Calculated properties

Within r2SCAN+rVV10, orthorhombic BaLaAgTe$_2$Se in Cmcm is found to have an electron DOS effective mass of 0.63 m0, a N$_c$ at 300 K of 1.2e+19 per cm³, a splitting between the lowest and second-lowest conduction bands of 0.31 eV, a hole effective mass of 0.78 m0, a m$_{dh}$* of 1.1 m0 and an effective density of states at the valence band edge at 300 K of 2.8e+19 per cm³.
tetragonal Cs$_2$VCl$_4$ in I4/mmm was studied in r2SCAN+U+rVV10, where its electron DOS effective mass equals 3.6 m0, its N$_c$ at 300 K equals 1.7e+20 per cm³, its separation between the lowest conduction band and the next one of the same spin equals 0.23 eV, its hole effective mass equals 26 m0, its m$_{dh}$* equals 21 m0 and its effective density of states at the valence band edge at 300 K equals 2.4e+21 per cm³.